Computed values

WMo6Re2C9 (P-6m2); DFT-r2SCAN; calculated density: 11.14 g/cm³; energy relative to competing phases: 72 meV atom⁻¹; atomisation energy per atom: 7.04 eV per atom; DOS at the Fermi level: 0.19 per eV per atom
Bi2ZnFeTe5 (P-3m1); r²SCAN+rVV10; ΔH_f: -0.20 eV per atom
Zn2MoO5 (Ama2); DFT-r2SCAN; net magnetic moment μ: 0.00 μ_B/atom
Sc4MgFe2Ni (I4/mmm), double counting: fixed, bands: pbesol, kelvin: 600; PBEsol+DMFT at 600 K with a fixed double counting, paramagnetic; DMFT bandgap E_g in the PM phase: 0.0 eV; m*/m_DFT from DMFT: 1.74; γ per formula unit (DMFT): 46.6 mJ/(mol K²); largest long-lived local moment along one axis in paramagnetic DMFT: 1.05 Bohr magnetons; maximum instantaneous local moment along a single axis (DMFT): 1.98 Bohr magnetons
Rb4Ho4TcGe (P-1); DFT-r2SCAN; ΔH_f: -0.17 eV per atom
Ba3HfSe5 (C2/m); DFT-r2SCAN; calculated density: 5.62 g/cm³; energy relative to competing phases: 37 meV atom⁻¹; atomisation energy per atom: 4.90 eV per atom
Fe5GeSi4 (P-3m1); DFT-r2SCAN; volume per atom: 10.6 Å^3/atom
Fe14CoGaGe4 (I-4); DFT-r2SCAN; magnetic anisotropy field μ₀H_K calculated self-consistently with r²SCAN: 0.5 T; magnetic hardness parameter κ (self-consistent r2SCAN): 0.36; theoretical maximum BH product from self-consistent r2SCAN calculations: 485 kJ/m³; magnetisation μ_0M computed with the r²SCAN functional: 1.78 T